monoclinic HfO2, Ir_{i}, charge 0, spin 1/2, about C1 symmetry, nucleus: O with 3 Hf at 2.05 to 2.18 Å and 1 Ir at 2.47 Å, 2.47 Å from the atom with the most spin by HSE (remark: this charge is never the stable one) -> ¹⁷O A-tensor eigenvalue of smallest magnitude -49.4 MHz, ¹⁷O A-tensor eigenvalue of intermediate magnitude -49.6 MHz, ¹⁷O principal hyperfine coupling constant (largest in magnitude) -116 MHz, core correction A_1c to the ¹⁷O Fermi-contact hyperfine coupling 18.3 MHz